First-principles data

Task: estimate the PBEsol ΔSCF on r2SCAN+rVV10 geometries result for a surface Al atom (bonded to 6 Ru and 3 Al, and to S of the adsorbate; level with the adsorbate-free surface's top heavy atom) beside reacted COS (split into CO (on Ru) and S (on Al and Ru)) on bare RuAl(110) (coverage 1.00 per nm²) (remark: its lab check passed, but had no case like this; its calibration, in a metal, may not carry over; other products may be lower).
Answer: core-level Al 2p3/2 binding energy (from the Fermi level, calibrated to one measured line) 72.35 eV

Q: What does PBEsol ΔSCF on r2SCAN+rVV10 geometries give for a surface Al atom (bonded to 6 Ni and 4 Al, and to C of the adsorbate; level with the adsorbate-free surface's top heavy atom; one of 2 alike) beside intact adsorbed CF on bare NiAl(110) (coverage 1.08 per nm²) (remark: its lab check passed, but had no case like this; its calibration, in a metal, may not carry over; at best metastable, as a reacted form is lower)?
A: The core-level Al 2p3/2 binding energy (from the Fermi level, calibrated to one measured line) is 72.59 eV.

Q: What does r2SCAN ΔSCF on r2SCAN+rVV10 geometries give for a surface Al atom (bonded to 5 O; 1.5 Å below the adsorbate-free surface's top heavy atom) beside intact adsorbed MoF6 on clean α-Al2O3(0001) surface (adsorbed at a surface density of 0.73 × 10¹⁴ per cm²) (remark: its lab check passed, but had no case like this; partly dissociated, with a bond stretched by over 18%; its calibration, in a metal, may not carry over; at best metastable, as a reacted form is lower; a bond of the surface opens)?
A: The core-level Al 2p3/2 binding energy (from the vacuum level of the adsorbate-free surface, calibrated to one measured line) is 78.90 eV.

Q: What does r2SCAN ΔSCF on r2SCAN+rVV10 geometries give for a surface Al atom (bonded to 3 N, and to O of the adsorbate; level with the adsorbate-free surface's top heavy atom; Al-N 1.80 to 1.90 Å, Al-adsorbate O 1.86 Å) beside reacted acetic acid (split into C2H3O2 (on Al) and H (on N)) on bare AlN(10-10) (coverage 1.08 per nm²) (remark: its lab check passed, but had no case like this; its calibration, in a metal, may not carry over; other products may be lower)?
A: The core-level Al 2p3/2 binding energy (from the vacuum level of the adsorbate-free surface, calibrated to one measured line) is 77.95 eV.

Q: What does PBEsol ΔSCF on r2SCAN+rVV10 geometries give for an Al atom (in C4H10Al; bonded to 2 C, and to 2 O of the surface) of the adsorbed product of the step O-H* + AlEt3 → O-AlEt2* + C2H6 on amorphous HfO2 with 6.7 OH per nm² (coverage 0.84 per nm²) (remark: its lab check passed, but had no case like this; one small patch, and a learned potential made the glass; its calibration, in a metal, may not carry over; the product may have lower forms)?
A: The core-level Al 2p3/2 binding energy (from the vacuum level of the adsorbate-free surface, calibrated to one measured line) is 76.91 eV.

Q: What does r2SCAN ΔSCF on r2SCAN+rVV10 geometries give for a surface Al atom (bonded to 6 Al, and to N of the adsorbate; 0.4 Å above the adsorbate-free surface's top heavy atom) beside intact adsorbed pyridine on clean Al(111) surface (adsorbed at a surface density of 0.91 × 10¹⁴ per cm²) (remark: its lab check passed, but had no case like this)?
A: The core-level Al 2p3/2 binding energy (from the Fermi level, calibrated to one measured line) is 73.09 eV, the core-level Al 2p3/2 binding-energy shift (relative to the substrate's own line) is 0.44 eV, the initial-state part of the Al 2p3/2 shift (relative to the substrate's own line) is 0.43 eV and the final-state (screening) part of the Al 2p3/2 shift (relative to the substrate's own line) is 0.01 eV.